DFT results

Q: What does HSE06 give for monoclinic HgN₂ in C2/m?
A: The conduction-band effective mass is 0.14 m_e.

Q: What does PET-OMAD-S (machine-learned potential) give for orthorhombic VRu₂Zn in Immm?
A: The incompressibility is 235 GPa.

Q: What does optB88-vdW give for a Nb dopant on a Ta site in cubic TaTcIrAl in F4̄3m (12.5% Nb substitution)?
A: The density of states N(E) averaged over approximately EF ± 0.4 eV is 0.092 states/eV per atom.

Q: What does r2SCAN give for orthorhombic In₆NPSb₄ in Pmm2?
A: The unit-cell parameter a is 4.366 Å, the lattice parameter b is 13.24 Å and the length of lattice vector c is 6.114 Å.

Q: What does HSEsol+SOC give for rhombohedral SrNiH₆(112̄0) in R3̄m (thickness t = 11.6 Å)?
A: The ionization potential is 6.15 eV.

Q: What does optPBE-vdW give for hexagonal LaB₇C in P6̄m2?
A: The density of states N(E) averaged over approximately EF ± 0.4 eV is 0.395 states/eV per atom.

Task: estimate the HSEsol result for trigonal CoPdNi₄(112̄0) in P3m1 (thickness t = 6.3 Å) (remark: doubtful: it includes the strain energy of another functional's geometry).
Answer: E_surf 1.66 J/m²

Task: estimate the optB88-vdW result for monoclinic MgHg₂S₃ in Cm.
Answer: theoretical Eg 0.40 eV